Calculated properties

r2SCAN+rVV10 gives the neutral germanium self-interstitial in Ge1 O1 Sr3 (Imma) (30-atom supercell, referenced to the pure elements) a formation enthalpy of 1.38 eV.

r2SCAN+D3(BJ) predicts that a two-dimensional crystal of As1 P3 (Pm) (3-layer-thick film) (remark: doubtful) has an ionization energy of 5.07 eV.